Simulation summary

binary-encounter-Bethe (BEB) theory on G0W0 levels//ωB97X-D3(BJ) predicts that gaseous Rh(OAc)2 (name: bis(acetato)rhodium) (remark: not checked against measurements) has a total electron-impact ionization cross section at 10 eV of 0.104 Å², a total electron-impact ionization cross section at 12 eV of 0.792 Å², a total electron-impact ionization cross section at 15 eV of 2.71 Å², a total electron-impact ionization cross section at 20 eV of 7.04 Å², a total electron-impact ionization cross section at 30 eV of 13.7 Å² and a total electron-impact ionization cross section at 50 eV of 19.8 Å².
transition-state theory with Eckart tunneling on PW6B95-D3(BJ)//ωB97X-D3(BJ) gives the gas-phase protolysis MoH2(EtCp)2 + CH3OH → MoH(CH3O)(EtCp)2 + H2 (remark: the same calculation in ωB97M-V missed its lab check on rates) a log10 of the rate constant in cm³ molecule⁻¹ s⁻¹ (100 °C, high-pressure limit) of -44.7, a log10 of the rate constant in cm³ molecule⁻¹ s⁻¹ (200 °C, high-pressure limit) of -38.4, a log10 of the rate constant in cm³ molecule⁻¹ s⁻¹ (300 °C, high-pressure limit) of -34.2 and a log10 of the rate constant in cm³ molecule⁻¹ s⁻¹ (400 °C, high-pressure limit) of -31.3.
optB88-vdW on rev-vdW-DF2 geometries gives an ordered monolayer of the carboxylic acid C19H38O2 (R-COOH → RCOO* + ½ H2, R = octadecyl) on clean Co(0001) (5.44 molecules per nm², 2 per cell) (remark: not checked against measurements; uncertain by about 0.2 μB) a change in the ferromagnetic slab's spin moment on coating of -0.1 μB per molecule.
r2SCAN+rVV10 predicts that the reaction Ga* + Cl* + HCOOH(g) → Ga(HCOO)* + HCl(g) at a top Ga atom (originally bonded to 3 N and 2 Cl) on GaN(0001) with Cl:Ga(top) = 3:4 (1.05 nm² cell) (remark: not checked against measurements; the polar slab has an unscreened field) has a reaction energy of the ligand's uptake of -0.67 eV.
r2SCAN meta-GGA gives Sn_Hf-H_i in monoclinic HfO2 (P21/c) (net spin 0 μB at charge +1 and 1 μB at charge 0) (remark: one charge is never the lowest (negative U); the host also self-traps holes; such values missed their lab check) an emission width at 0 K (hole capture at charge 0) of 0.60 eV.
r2SCAN meta-GGA predicts that an O atom (bonded to 2 In and 2 Zn; 3.93 Å from the defect) at interstitial H (charge +1; as a hydroxyl; nearest metals Zn at 2.4 Å, In at 2.7 Å, In at 2.7 Å, Zn at 2.9 Å and Zn at 3.0 Å) in amorphous indium gallium zinc oxide with an atomic ratio of In:Ga:Zn = 2:1:3 (remark: such values missed their lab check; a learned potential made the glass) has a quadrupole coupling C_Q of ¹⁷O of -1.85 MHz and a field-gradient asymmetry η of 0.23.
RPBE//rev-vdW-DF2 predicts that the elementary step SiCl2CH3* → SiClCH3* + Cl* at the Co/Si-terminated (110) surface of CoSi2 (remark: not checked against measurements) has a reaction energy (each species adsorbed separately) of 0.03 eV.
r2SCAN on r2SCAN+rVV10 geometries predicts that the reaction Si-O + HBr → Si-Br + H-O of one molecule with one Si-O bond in H-free a-SiO_xC_y with 9 at.% C (cell composition Si42C10O64) (lowest found in a search over such bonds) (remark: barely checked against measurements; the glass is a bond-switching model; probably about 0.2 eV too low, to judge by coupled cluster on molecules) has a transition-state energy (relative to the free gas and the empty glass) of 0.26 eV.
rev-vdW-DF2 gives the bond-breaking step CH3CH(CH3)OH* → CH3CH(CH3)O* + hydrogen adatom on iridium (111) with a preadsorbed CO density of 7.8 nm⁻² (1.03 nm² cell) (remark: this method missed its lab check on clean surfaces' barriers; the layer rearranges into a higher form than its reference, and a lower one may exist) an activation barrier from the adsorbed reactant of 0.77 eV and an energy of the transition state less that on the clean surface, both relative to the gas of 0.42 eV.
PBEsol ΔSCF on r2SCAN+rVV10 geometries gives a C atom (bonded to H and 2 C, and to Ru of the surface; C-C 1.45 to 1.53 Å, C-surface Ru 2.18 Å; one of 2 alike) of intact adsorbed CpH on (0001) face of ruthenium with 25% of its hcp hollows filled by oxygen in a 2×2 superstructure (coverage 0.99 per nm²) (remark: its lab check passed, but had no case like this; a bond of the surface opens) a core-level C 1s binding energy (from the Fermi level, calibrated to one measured line) of 283.66 eV.
r2SCAN+rVV10 predicts that a top La atom (originally bonded to 8 Cl) carrying 2 acnac (the surface has 2 Cl fewer; acnac = 4-iminopent-2-en-2-olate) on (10-10) LaCl3 surface (1.96 nm² cell) has a Bader charge of the La atom of 2.19 e, a total Bader charge of the ligands of -1.35 e, an outward displacement of the La atom of 0.08 Å, a length of the La atom's shortest bond to the surface of 2.91 Å and a number of the La atom's remaining bonds to the surface of 6.
r2SCAN meta-GGA gives Si on Al's site next to interstitial O in alpha-Al2O3 (R-3c) (charge -3, C1 symmetry, atom: the defect's Si, with 4 O as neighbours) (remark: may depend on the cell's size and k-points) a single-atom (Einstein) wavenumber (stiffest axis, with all other atoms held) of 568 cm-1, a single-atom (Einstein) wavenumber (middle axis, with all other atoms held) of 517 cm-1 and a single-atom (Einstein) wavenumber (softest axis, with all other atoms held) of 475 cm-1.